r2SCAN+D3(BJ) gives CsKAgInCl6 (space group #216) an electron effective mass m* of 0.30 m0.